DFT results

- amorphous form of InGaZnO4, O vacancy (charge +1; the missing O was bonded to 1 In, 1 Ga and 2 Zn; nearest metals Ga at 1.9 Å, Zn at 2.3 Å, In at 2.4 Å, Zn at 2.4 Å and In at 3.6 Å): r²SCAN (remark: not checked against measurements; a learned potential made the glass; it may ionize in a larger cell; this form is never the stable one in HSE06) standard deviation σ of the entire In, Ga and H hyperfine pattern in ESR 97.8 mT, residual In, Ga and H hyperfine-induced ESR width without the dominant nucleus (SD of the full spectrum about its centre) 23.1 mT, spin participation number divided by the number of atoms in the cell (N ≈ 170) 0.034